First-principles data

formula & symmetry & case & theory & remark & result \\
\hline
Y3Ag2Al7 & C2/m & - & r2SCAN+rVV10 & - & density of states within about 0.4 eV of the Fermi level 0.338 states/eV per atom \\
Al$_3$P$_2$As & P3m1 & Ge$_\text{As}$, 1 in 4 & HSE06 & doubtful & calculated widest gap near the Fermi level 1.195 eV \\
TaInBaO$_5$(010) & C2/c & 9.7 Å film & r2SCAN+D3(BJ)-ATM & - & electron affinity 4.1 eV \\
Pd$_2$YSb & P6$_3$/mmc & - & r2SCAN & - & density of states within about 0.4 eV of the Fermi level 0.535 states/eV per atom \\